Compound & Symmetry & System & Theory & Remark & Result \\
\hline
amorphous In-Ga-Zn-O (In:Ga:Zn = 1:1:2) & - & O atom (bonded to 3 In; 3.28 Å from the defect) at an O vacancy holding two H (charge +2; as one H on metal and a hydroxyl; the missing O was bonded to 3 In and 1 Zn; nearest metals Zn at 1.9 Å, In at 2.0 Å, In at 2.3 Å, In at 2.9 Å and Zn at 3.7 Å) & HSE06 on r2SCAN geometries & such values missed their lab check; a learned potential made the glass & C_Q(¹⁷O) 3.36 MHz \\
bare Ru(0001) & - & reaction Hf(NMe2)4 → C8H23HfN4* + H* (by C-H scission; Hf(NMe2)4 = tetrakis(dimethylamido)hafnium) at a full inhibitor layer of HCOOH (bound by HCOOH → CHO2* + ½ H2; 7.6 per nm²), less one molecule per cell,, 1.57 nm² cell, gas at 10 Pa & transition-state theory on r2SCAN+rVV10 & not checked against measurements; the inhibitors move aside, over an unknown barrier; with estimated vibrations & activation energy for reaction out of the adsorbed state from the Arrhenius equation at 250 °C 0.30 eV; log10 of the attempt frequency for reaction from the adsorbed state in s⁻¹ at 250 °C 8.6; log10(k/s⁻¹) from the adsorbed state at 250 °C 5.7; log10 of the reverse rate constant in s⁻¹ at 250 °C 7.2; base-10 logarithm of the reactive sticking coefficient, 250 °C -5.3 \\
rhodium aluminide & Pm-3m, #221 & free-standing [110] nanowire (d = 0.8 nm), longitudinal transport at 300 K, one 16-atom Al8Rh8 unit per period & PBEsol + non-self-consistent spin-orbit coupling on rescaled r2SCAN geometries & not checked against measurements & ballistic conductance at E − EF = -0.2 eV 4.22 G₀; ballistic conductance at E − EF = -0.1 eV 3.76 G₀; ballistic conductance at E − EF = +0.1 eV 4.96 G₀; ballistic conductance at E − EF = +0.2 eV 6.39 G₀ \\
alpha-quartz silica & P3_221, #154 & phosphorus-for-silicon substitution next to a fluorine-for-oxygen substitution, charge 0, C1 symmetry, local vibrational mode: the 2nd highest of 3, mainly a stretch of Si-F, in a phonon gap & RPBE at r2SCAN's lattice & its lab check passed, but had no case like this & ω_harm 910 cm-1 \\